First-principles data

Within GGA-PBEsol, a neutral missing P atom (next to 3 Mo and 3 Ta) in MoWTaP$_3$ (P3m1) (cell size N$_{atoms}$ = 24) is found to have a density of states N(E) averaged over approximately E$_F$ ± 0.4 eV of 0.500 states/eV per atom.
Within GGA-PBEsol, a neutral As antisite on the C site in Nb$_2$CAs MAX phase (P6$_3$/mmc) (cell size N$_{atoms}$ = 32) is found to have a density of states N(E) averaged over approximately E$_F$ ± 0.4 eV of 0.366 states/eV per atom.
Within DFT-LDA, Al$_5$Ni$_3$ (C2/m) is found to have a density of states N(E) averaged over approximately E$_F$ ± 0.4 eV of 0.404 states/eV per atom.
Within r²SCAN, MgAl3B8 (P6/mmm) (remark: doubtful) is found to have a density of states N(E) averaged over approximately E$_F$ ± 0.4 eV of 0.098 states/eV per atom.